First-principles data

Calculations on a neutral interstitial lithium atom in tetragonal YOCl (P4/nmm, tetragonal) (24-atom cell) with DFT-LDA (remark: doubtful) yield a total spin moment m$_s$ of the cell of 0.250 μB and a largest local magnetic moment (spin contribution) of 0.021 μB.
Calculations on LaYIrGa(010) (Amm2, orthorhombic) (10.4 Å film) with r2SCAN meta-GGA yield a mean distance to the closest neighbouring atom of 2.715 Å, a separation of the film's two opposite outermost atomic planes of 8.704 Å and a minimum distance between any two atoms of 2.523 Å.
With DFT-LDA, we obtain for Cs$_2$Tl$_3$Cl$_5$(100) (C2/m, monoclinic) (13.3 Å film) an IP of 5.33 eV.
With r2SCAN meta-GGA, we obtain for Ca$_2$NbN$_3$ (C2/c, monoclinic) a calculated E$_g$ (direct) of 1.872 eV.
Calculations on Cs$_2$InCrI$_5$Cl (I4mm, tetragonal) with HISS (remark: not the ground state) yield a magnetization M of 0.30 μB per atom.
With r2SCAN meta-GGA, we obtain for a neutral S interstitial in HgZn2S2Se (R3m) (24-atom cell) a largest atomic shift in the host crystal of 0.346 Å.
Calculations on Ca$_2$MgWN$_4$ (Pmn2$_1$, orthorhombic) with optB86b-vdW yield a conduction-band effective mass of 1.29 m_0.
Calculations on a neutral S vacancy in Rb2Mn3S4 (Ibam) (36-atom cell) with GGA-PBEsol (remark: not the ground state; doubtful: it relaxed to a cell whose proportions differ from the given one's by over 8%) yield a calculated occupied-unoccupied gap of 0.000 eV.